Computed values

1. sinoite (N<sub>2</sub>OSi<sub>2</sub>), Zn<sub>Si</sub> center, total spin moment of 3 μB in the +1 charge state and 2 μB in the 0 charge state, with a metastable structure in the 0 charge state: DD-r2SCAN (remark: the spin is unsure; such values missed their lab check) Franck–Condon energy E<sub>FC</sub> in final charge state +1, from the ground-state geometry of initial charge state 0 0.99 eV, S (q = +1, from the q = 0 geometry) 14, effective vibrational quantum ħΩ at charge +1 along the generalized coordinate Q between charge states +1 and 0 60 meV, Franck–Condon energy E<sub>FC</sub> in final charge state 0, from the ground-state geometry of initial charge state +1 1.06 eV, S (q = 0, from the q = +1 geometry) 14, effective vibrational quantum ħΩ at charge 0 along the generalized coordinate Q between charge states +1 and 0 67 meV
2. monoclinic O<sub>2</sub>Zr (#14), W<sub>Zr</sub> center, spin state with total moment 1 μB for defect charge +1 and 2 μB for defect charge 0: r2SCAN (remark: such values missed their lab check) Franck–Condon energy E<sub>FC</sub> in final charge state +1, from the ground-state geometry of initial charge state 0 0.86 eV, S (q = +1, from the q = 0 geometry) 15, effective vibrational quantum ħΩ at charge +1 along the generalized coordinate Q between charge states +1 and 0 48 meV, Franck–Condon energy E<sub>FC</sub> in final charge state 0, from the ground-state geometry of initial charge state +1 0.84 eV, S (q = 0, from the q = +1 geometry) 16, effective vibrational quantum ħΩ at charge 0 along the generalized coordinate Q between charge states +1 and 0 46 meV